Computed values

At the r2SCAN level, the (10-12) surface plane of Mg2Fe2Tc2O9 [P-3c1] shows a specific surface energy of 1.44 J/m2.
At the r2SCAN level, the (203) surface plane of Mo3Cr [P4/nmm] shows a specific surface energy of 3.14 J/m2.
At the r2SCAN+rVV10 level, the (100) surface plane of TlGaSe2 [I4/mcm] shows a specific surface energy of 0.34 J/m2.
According to r2SCAN, the (100) surface plane of Li9Be2As2O2Cl3 [I4/mmm] has a specific surface energy of 0.53 J/m2.
According to r2SCAN, the (411) surface plane of c-Zr3N4 (remark: may be polar) has a specific surface energy of 2.24 J/m2.
At the r2SCAN+rVV10 level, the (001) surface plane of NO2 [P-1] shows a specific surface energy of 0.10 J/m2.
According to r2SCAN, the (111) surface of LiMn2Zn [F-43m] has a specific surface energy of 1.19 J/m2.
At the r2SCAN level, the (010) surface plane of Cs4AuInSn3 [P1] shows a specific surface energy of 0.08 J/m2.
At the r2SCAN+rVV10 level, the (02-21) surface plane of In(OH)3 [R-3] shows a specific surface energy of 0.97 J/m2.
According to r2SCAN, the (100) surface plane of KSbO3-type Bi3Os3O11 has a specific surface energy of 1.07 J/m2.
At the r2SCAN level, the (211) surface plane of SrPdSi [P2_13] shows a specific surface energy of 1.13 J/m2.
According to PBEsol, the (107) surface of Ni3Pd5Ag [I4mm] has a specific surface energy of 1.82 J/m2.
According to r2SCAN, the (112) surface plane of Ti2Mn2FeAl [Cmcm] has a specific surface energy of 2.09 J/m2.
At the r2SCAN level, the (001) surface plane of Co6RhPt [P4/mmm] shows a specific surface energy of 2.22 J/m2.
According to r2SCAN, the (021) surface plane of HfFe4Si2 [Pnnm] has a specific surface energy of 2.43 J/m2.
According to r2SCAN, the (101) surface plane of TaPtCu [Imm2] has a specific surface energy of 2.32 J/m2.
According to r2SCAN+rVV10, the (0001) surface plane of Sr2NiSi [R3m] has a specific surface energy of 0.41 J/m2.
According to r2SCAN, the (311) surface plane of TiVZn6 [Fm-3m] has a specific surface energy of 1.69 J/m2.
According to r2SCAN+U, the (103) surface plane of CuNiGeO4 [Imma] has a specific surface energy of 1.32 J/m2.
According to r2SCAN, the (110) surface of NaVS2 [I-42d] has a specific surface energy of 0.53 J/m2.
According to r2SCAN, the (10-12) surface plane of Ge2TcO6 [P-31m] (remark: may be polar) has a specific surface energy of 1.58 J/m2.
At the r2SCAN level, the (112) surface plane of scheelite-type ScVO4 shows a specific surface energy of 0.91 J/m2.
According to r2SCAN, the (101) surface plane of SrZrO3 [Imma] has a specific surface energy of 1.23 J/m2.
According to r2SCAN+rVV10, the (10-15) surface plane of ScBrCl [P6_3mc] (remark: may be polar) has a specific surface energy of 0.48 J/m2.